First-principles data

With r²SCAN+rVV10, we obtain for Pb2As2S5 in P21 a flatness of the minimum-surface-energy crystal shape of 1.039.
Calculations on CdGaSbS in R3m, no. 160 with r²SCAN+rVV10 yield a flatness of the minimum-surface-energy crystal shape of 1 and a weighted surface energy of the Wulff shape of 0.58 J/m².
With DFT (r2SCAN), we obtain for CoAl2F9 in P-3m1, no. 164 a flatness of the minimum-surface-energy crystal shape of 1, a dominant facet family's share of the equilibrium crystal shape (ECS) area of 50 %, a weighted surface energy of the Wulff shape of 0.704 J/m² and a 5 nm particle formation energy of -3.186 eV atom⁻¹.
With r²SCAN+rVV10, we obtain for CuHg2AlTe4 in Pmn21, no. 31 a flatness of the minimum-surface-energy crystal shape of 1.127, a dominant facet family's share of the equilibrium crystal shape (ECS) area of 45 %, a weighted surface energy of the Wulff shape of 0.32 J/m² and a 5 nm particle formation energy of -0.190 eV atom⁻¹.
Calculations on beta-NaGaO2 with DFT (r2SCAN) yield a flatness of the minimum-surface-energy crystal shape of 1.04 and a weighted surface energy of the Wulff shape of 1.261 J/m².
With r²SCAN+rVV10, we obtain for Cu2SiS3 in Cmc21, no. 36 a flatness of the minimum-surface-energy crystal shape of 1.27, a dominant facet family's share of the equilibrium crystal shape (ECS) area of 32 %, a weighted surface energy of the Wulff shape of 0.564 J/m² and a 5 nm particle formation energy of -0.471 eV atom⁻¹.
With DFT (r2SCAN), we obtain for SrGaAsO in P63mc, no. 186 a flatness of the minimum-surface-energy crystal shape of 1, a weighted surface energy of the Wulff shape of 0.778 J/m² and a 5 nm particle formation energy of -1.667 eV atom⁻¹.
Calculations on Li2Mn2C12O12·2H2O in P21/c, no. 14 with DFT (r2SCAN) yield a flatness of the minimum-surface-energy crystal shape of 1.092 and a weighted surface energy of the Wulff shape of 0.32 J/m².
Calculations on Zn4Se3S in R3m, no. 160 with r²SCAN+rVV10 yield a flatness of the minimum-surface-energy crystal shape of 1, a weighted surface energy of the Wulff shape of 0.56 J/m² and a Wadell sphericity of the Wulff polyhedron of 0.905.
Calculations on Sr2Al2SiO7 in P21, no. 4 with r²SCAN+rVV10 yield a flatness of the minimum-surface-energy crystal shape of 1.15, a dominant facet family's share of the equilibrium crystal shape (ECS) area of 14 % and a weighted surface energy of the Wulff shape of 1.53 J/m².
Experimentally, ZnSe (F-43m) has a surface energy of 0.6 J/m² ((110) face, fracture energy, fracture experiments). Calculations on wurtzite ZnSe in P63mc with r²SCAN+rVV10 yield a flatness of the minimum-surface-energy crystal shape of 1 and a weighted surface energy of the Wulff shape of 0.604 J/m².
With r²SCAN+U, we obtain for La7Mo7O30 in R-3 a flatness of the minimum-surface-energy crystal shape of 1, a dominant facet family's share of the equilibrium crystal shape (ECS) area of 77 % and a weighted surface energy of the Wulff shape of 0.59 J/m².
With r²SCAN+rVV10, we obtain for ZnAlSbTe in R3m, no. 160 a flatness of the minimum-surface-energy crystal shape of 1.
With r²SCAN+rVV10, we obtain for ZnInAsSe in Pmn21, no. 31 a flatness of the minimum-surface-energy crystal shape of 1.17.
Calculations on Zn4TeSe3 in R3m, no. 160 with r²SCAN+rVV10 yield a flatness of the minimum-surface-energy crystal shape of 1, a weighted surface energy of the Wulff shape of 0.48 J/m² and a Wadell sphericity of the Wulff polyhedron of 0.90.
Calculations on distorted inverse spinel LiCuVO4 with DFT (r2SCAN) yield a flatness of the minimum-surface-energy crystal shape of 1.55, a dominant facet family's share of the equilibrium crystal shape (ECS) area of 42 %, a weighted surface energy of the Wulff shape of 0.718 J/m² and a 5 nm particle formation energy of -1.966 eV atom⁻¹.
With DFT (r2SCAN), we obtain for Zn2SnGeN4 in Pmn21, no. 31 a flatness of the minimum-surface-energy crystal shape of 1.612 and a dominant facet family's share of the equilibrium crystal shape (ECS) area of 36 %.
Calculations on CaHf15O31 in P1, no. 1 with r²SCAN+rVV10 yield a flatness of the minimum-surface-energy crystal shape of 1.06 and a dominant facet family's share of the equilibrium crystal shape (ECS) area of 24 %.
With DFT (r2SCAN), we obtain for Ca2La2MgTi3O12 in P1, no. 1 a flatness of the minimum-surface-energy crystal shape of 1.018, a dominant facet family's share of the equilibrium crystal shape (ECS) area of 15 % and a Wadell sphericity of the Wulff polyhedron of 0.94.
Calculations on Ga2TeSe2 in I41md, no. 109 with r²SCAN+rVV10 (remark: with most of the surface rearranged) yield a flatness of the minimum-surface-energy crystal shape of 1 and a weighted surface energy of the Wulff shape of 0.59 J/m².
Calculations on MnSn4Se5 in I4, no. 79 with DFT (r2SCAN) yield a flatness of the minimum-surface-energy crystal shape of 1 and a weighted surface energy of the Wulff shape of 0.19 J/m².
Calculations on CdGaSbTe in R3m, no. 160 with r²SCAN+rVV10 yield a flatness of the minimum-surface-energy crystal shape of 1 and a weighted surface energy of the Wulff shape of 0.486 J/m².
Calculations on Ac6OsO12 in R-3 with DFT (r2SCAN) yield a flatness of the minimum-surface-energy crystal shape of 1 and a dominant facet family's share of the equilibrium crystal shape (ECS) area of 59 %.
With DFT (r2SCAN), we obtain for Ga2AlN3 in Imm2, no. 44 a flatness of the minimum-surface-energy crystal shape of 1.07.